Compound	Space group	Method	Remark	ΔE_mix vs. P6/mmm AlB2 and P6/mmm GaB2 [meV atom⁻¹]
AlGaB4	Immm	LDA	doubtful: it includes the strain energy of another functional's geometry	13.49
GaAl3B8	Fmmm	RPA@r2SCAN	-	13.56